At the AM05 level, V2GaB (P63/mmc) shows a mean atomic volume of 12.1 A^3/atom.
According to r²SCAN, Mg3Cd3S4Se2 (P3m1, trigonal) (-3% biaxial strain in the (0001) plane) has a mean atomic volume of 24.3 A^3/atom.
At the PET-OMat-S (machine-learned potential) level, ordered Ta0.5Nb0.5Pt2 (P-3m1, trigonal) shows a mean atomic volume of 16.8 A^3/atom.
At the GGA-PBEsol level, BaSrCu2Se2F2 (P4mm) shows a mean atomic volume of 18.6 A^3/atom.